optPBE-vdW predicts that Br substituting for Te in PdTeI (P42/mmc) (1 in 8) has a substitution energy of -0.10 eV.

optB88-vdW gives Al substituting for W in W (Im-3m) (1 in 32) (remark: doubtful: it includes the strain energy of another functional's geometry) a substitution energy of 0.06 eV.

DFT-HSE06 gives GeO2 (C2/m, #12) an energy of formation of -1.65 eV per atom. Experimentally, GeO2 (phase not stated) has a formation enthalpy of -580 kJ/mol (298 K).

MACE-MPA-0+D3(BJ) (machine-learned potential) predicts that Sb2STe2 (Pm, #6) has a volume of 29.1 Å³ per atom.

MACE-MPA-0+D3(BJ) (machine-learned potential) predicts that GaAlSb2O8 (Cm, #8) has a shear modulus (Hill average) of 65.14 GPa, a Young's modulus (Hill average) of 172.6 GPa, a highest zone-centre vibration of the computed cell of 914.3 cm⁻¹, an energy of mixing from GaSbO4 and AlSbO4 in the C2/m structure of 3.239 meV/atom, a Poisson's ratio (Hill average) of 0.325 and a longitudinal speed of sound in a polycrystal of 6.891 km/s.

HISS gives Y4SnC2Bi(11-20) (P-6m2, #187) (film 7.2 angstroms in thickness) a density of states within about 0.2 eV of the Fermi level of 0.265 states/eV per atom.

DFT-HSE06 gives ScTeSe (Cmcm, #63) a density of states within about 0.2 eV of the Fermi level of 0.149 states/eV per atom.

r2SCAN+SOC predicts that a neutral Al vacancy (site 3 of 6) in Al6Cu2NiPt (P3m1, #156) (30-atom supercell, elemental reference states) has a defect formation energy of 1.77 eV.

DFT-PBEsol predicts that Ag5Pt2Ni (Cmmm, #65) has a bulk modulus of 162 GPa.

rVV10 gives CaCdI4 (C2/m) a volume of 38.3 Å³ per atom.

DFT (LDA) gives orthorhombic PtSi (Pnma) a density of states within about 0.4 eV of the Fermi level of 0.243 states/eV per atom.

HSE03 gives the (110) surface of Co2Pt2NiAl (P4mm) (7.6 Å film) a net moment of 0.83 μB per atom.

DFT-HSE06 predicts that GaAlInP2As (C2, #5) has a mean distance from Al to its 4 nearest neighbours of 2.409 Å and a mean distance from Ga to its 4 nearest neighbours of 2.413 Å.

PET-MAD-S 1.6 (machine-learned potential) gives a neutral Hf vacancy (site 2 of 3) in Hf10Ge7 (P-31m, #162) (34-atom supercell, Ge-rich conditions) a defect formation energy of 0.74 eV.

SevenNet-0 (machine-learned potential) predicts that Ni2V5Nb (P-4m2, #115) has a volume of 13.5 Å³ per atom.

SevenNet-0 (machine-learned potential) predicts that Al2CuNiRu (I4mm, #107) has an energy of formation of -0.56 eV per atom.